Calculated properties

According to HSE (33% exact exchange) defect energies in mass action, GaAs with Be impurities at 10^18.85 cm⁻³, grown at 900 °C under conditions corresponding to 0.54 on a scale from anion-poor (0) to anion-rich (1) has a log10 of the holes per cm³ of 18.85, a log10 of the compensating charge per cm³ of 14.15 and a supersaturation of -0.655 eV.
According to DFT (LDA), Cr4VGe3 (I4/mcm) has a density of 8.15 g/cm³ and a states at Fermi level of 0.98 per eV per atom.